Simulation summary

## LaFeO2S (P4/mmm)
GGA-PBE results
magnetic moment per atom: 0.6 μB/atom